Mg$_{4}$TeS$_{3}$ (No. 38) / HSE / mean distance from S to its 4 nearest neighbours 2.475 Å